Simulation summary

* monoclinic aluminium carbide (space group C2/m), Pb replacing Al (site 1 of 2), (11-20)-oriented, in-plane biaxial strain of +1.2%, 1 of 16 sites doped: PET-MAD-S 1.6 (machine-learned potential) substitution energy E_sub 4.73 eV
* RuO2 (space group P42/mnm), N substituting for O, 1 in 16: DFT-PBE (remark: doubtful: it includes the strain energy of another functional's geometry) substitution energy E_sub 2.25 eV
* ordered inverse spinel dizinc titanate, Bi replacing Ti, sublattice concentration 1/4: MACE-MPA-0 (machine-learned potential) substitution energy E_sub 6.63 eV
* wurtzite CdS (space group P63mc), In substituting for Cd, 1 in 18: DFT-r2SCAN substitution energy E_sub 0.98 eV